Calculated properties

| Compound | Space group | Case | Method | Remark | Calculated band gap E_g [eV] |
|---|---|---|---|---|---|
| tetragonal LiLa2AuO2S2 | P-4m2 | - | HSE06 | - | 2.55 |
| Y2SnGe | C2/m | 4 + 4 superlattice | HISS | - | 0.00 |
| trigonal SrEu2Bi2 | P-3m1 | - | PBEsol | - | 0.00 |
| tetragonal MgZnSn2Sb4 | I-4 | m/n superlattice, m = 3, n = 3 | PBEsol | doubtful: the gap is so narrow that the bands may be crossed or inverted | 0.03 |